| formula | symmetry | method | remark | formation energy [eV/atom] |
|---|---|---|---|---|
| PdNi3Ge2 | P3m1 | r2SCAN meta-GGA | doubtful: it includes the strain energy of another functional's geometry | -0.3 |
| MgBi<sub>2</sub>O<sub>6</sub> | P-31m | PBEsol+D3(BJ) | doubtful: it includes the strain energy of another functional's geometry | -1.3 |